First-principles data

[transition-state theory on rev-vdW-DF2//r2SCAN+rVV10] OH-terminated amorphous Al2O3 (7.2 OH nm⁻²), reaction [C6H6N]* + Mo(C6H6)2 → [C6H6N]Mo(C6H6)* + C6H6 at a full inhibitor layer of aniline (bound by aniline + OH* → C6H6N* + H2O; 4.5 per nm²), in-plane cell area 1.11 nm², pressure of the gas 10 Pa (remark: not checked against measurements; a higher saddle may lie on the way; from a constrained structure, not a true saddle; one patch of a glass that a learned potential made; the slab has a lower form; with estimated vibrations): activation energy for reaction out of the adsorbed state from the Arrhenius equation at 250 °C = 5.53 eV, log10(k/s⁻¹) from the adsorbed state at 250 °C = -39.8, base-10 logarithm of the reverse rate coefficient in s⁻¹ at 250 °C = -16.3
[scalar-relativistic MP2] V–Cu pair (neutral atoms, isolated), head-on impact, CM-frame energies, lowest electronic state obtained (remark: not checked against measurements): r_min at 3000 eV = 0.3596 angstrom
[rev-vdW-DF2] hydroxylated α-cristobalite SiO2(101) (single silanols, 4.9 OH/nm²), band of the antisymmetric C-H stretch of CH3 bonded to Si (4 modes per cell) at the reacting site after the step O-H* + SiMe2(NMe2)2 → O-SiMe2(NMe2)* + HNMe2, A_cell = 1.6 nm² (remark: the product may have lower forms): mean length of the bonds involved in the stretch = 1.103 angstrom
[r2SCAN] CuAu-I ordered InGaAs2 (P-4m2), Mg migration by the interstitial mechanism, an ordered alloy, path: the lowest for long-range travel within one plane, charge +2 (remark: a rival form or path lies close; not checked against measurements): migration volume (positive if pressure raises the barrier) = 3.3 Å³, rate of change of the diffusion barrier with equibiaxial tensile strain in the (001) plane = -18 meV/%, smallest (signed) strain coefficient of the migration barrier over all orientations, uniaxial tension along tetragonal [100] = -15 meV/%, (∂Em/∂ε)_max over orientations, uniaxial stress along [100] in the tetragonal setting, tension positive = -3 meV/%